{"formula": "the reaction SiF3N(CH3)2* → N(CH3)2* + SiF3* on Ni/Si-terminated NiSi(111)", "xc": "harmonic transition-state theory on RPBE//rev-vdW-DF2", "remark": "the reactant is unbound in this method, so this means little", "log₁₀ of the forward rate constant kf (s⁻¹) at 200 °C": 9.2, "log₁₀ of the forward rate constant kf (s⁻¹) at 300 °C": 9.7, "log₁₀ of the forward rate constant kf (s⁻¹) at 400 °C": 10.0}
{"formula": "Si(100)-(2×1):H with one H on each dimer atom", "case": "etch step (*Si)2Si(OH)2 + H2O(g) + NH3(g) → (*Si)Si(OH)3 + *SiH + NH3(g) (H2O breaking the Si-Si back bond, with NH3 as the proton's relay; once the site has reacted with 1 H2O), 1.18 nm² surface cell", "xc": "RPBE//r2SCAN+rVV10", "remark": "not checked against measurements", "coadsorption energy of the two molecules before reaction (negative = bound) [eV]": -0.44, "overall reaction energy, separated reactants to separated products [eV]": -0.24, "overall reaction energy at the most favorable site found, separated reactants to separated products [eV]": -0.30, "ΔE_rxn (separated reactants → adsorbed products, before desorption) [eV]": -0.48, "product desorption energy [eV]": 0.24}
{"formula": "glassy InGaZnO₄", "case": "O atom (bonded to 3 In and 1 Zn; 3.31 Å from the defect) at interstitial H (charge +1; as a hydroxyl; nearest metals In at 2.4 Å, In at 2.7 Å, Zn at 2.8 Å, Ga at 2.8 Å and In at 2.9 Å)", "xc": "LAK on r2SCAN geometries", "remark": "such values missed their lab check; a learned potential made the glass", "C_Q (e²qQ/h) of ¹⁷O [MHz]": -3.15}
{"formula": "amorphous In-Ga-O with In:Ga = 3:1", "case": "O atom (bonded to 1 In and 2 Ga; 2.77 Å from the defect) at an O vacancy holding two H (charge 0; as two H on metals; the missing O was bonded to 2 In and 2 Ga; nearest metals Ga at 2.1 Å, In at 2.1 Å, Ga at 2.2 Å, In at 2.5 Å and Ga at 3.3 Å)", "xc": "LAK on r2SCAN geometries", "remark": "such values missed their lab check; a learned potential made the glass", "C_Q (e²qQ/h) of ¹⁷O [MHz]": 4.86}